crystal & space group & system & theory & remark & result \\
\hline
SbS$_{2}$ & C2/m & two-dimensional structure, 2-layer slab & HLE16 & doubtful & E$_{vac}$ − E$_{VBM}$ 6.7 eV \\
Ti$_{4}$NbN$_{4}$ & I4/m & neutral Vac$_{Nb}$, 36-atom host supercell, chemical potentials taken from the elemental phases & r2SCAN+SOC & doubtful: it includes the strain energy of another functional's geometry & formation enthalpy 1.8 eV \\
Ti$_{3}$Ni$_{4}$Ge$_{2}$Si$_{2}$ & C2/m & - & rev-vdW-DF2 & - & theoretical E$_{gap}$ (HOMO-LUMO) 0.000 eV \\
Ba$_{4}$Cu$_{8}$Te$_{5}$Se$_{3}$ & Pm & - & DFT (PBEsol) & - & conduction-band effective mass 0.42 m0 \\
Ba$_{3}$Al$_{2}$Ge$_{4}$(010) & C2/m & 4.3-Å-thick slab & DFT (PBEsol) & - & average nearest-neighbor distance 2.785 Å; slab thickness d between the centres of the outermost atoms 3.178 Å; minimum atomic pair distance r$_{min}$ 2.527 Å \\
Y$_{4}$AsSe$_{3}$ & Pm$\bar{3}$m & Te$_{Se}$, site fraction 1/12 & HISS & - & DOS near E$_{F}$ (about ±0.4 eV) 0.379 states/eV per atom \\
Ag$_{2}$NiGaF$_{8}$(010) & Cmmm & 7.4-Å-thick slab & HSE06 hybrid DFT & doubtful & theoretical bandgap 0.4 eV \\
Zr2Sn & P63/mmc & - & DFT (PBEsol) & - & volume per atom 21 Å³/atom \\
LaRhGa$_{6}$ & P4/mmm & - & HSE06 hybrid DFT & - & DOS near E$_{F}$ (about ±0.4 eV) 0.261 states/eV per atom \\
Mg$_{4}$MnSTe$_{4}$(100) & I$\bar{4}$ & 14.7-Å-thick slab & HSE06 hybrid DFT & - & maximum atom-resolved spin moment 4.538 μ_B \\
Pt$_{2}$Cu(10$\bar{1}$1) & R$\bar{3}$m & 11.6-Å-thick slab & MEAM (force field) & - & surface energy σ 1.5 J/m² \\
Nb12MoAl3 & Pmmm & neutral Al vacancy (site 1 of 2), 32-atom cell & HISS & - & DOS near E$_{F}$ (about ±0.4 eV) 0.764 states/eV per atom \\
La$_{2}$Al$_{2}$Se & R$\bar{3}$m & - & DFT (PBEsol) & - & bulk modulus K 69 GPa \\
Rb$_{2}$CrH$_{5}$ & P4/mmm & Cd$_{Cr}$, site fraction 1/4 & r2SCAN meta-GGA & not the ground state & substitution energy E$_{sub}$ 1.8 eV \\
NiAgCu$_{2}$(11$\bar{2}$0) & R3m & 3.9-Å-thick slab & DFT (PBEsol) & - & DOS near E$_{F}$ (about ±0.2 eV) 0.633 states/eV per atom; maximum atom-resolved spin moment 0.627 μ_B \\
Ti4SnTe8 & F-43m & - & DFT (PBEsol) & - & formation enthalpy -0.6 eV atom⁻¹ \\